DFT results

formula  space group  case  method  lowering of the step energy by relaxation (per period) [meV]  number of missing neighbours per period (within 2.94 Å, beyond the terraces')  step period [Å]  step height [Å]
cubic nickel (Ni)  Fm-3m, no. 225  open ledge with line direction [11-2] on the (111)-oriented surface, non-reconstructed (465) vicinal slab, 1 ML step height, 12.2 Å terrace width  PBEsol  99  4  4.24  2.00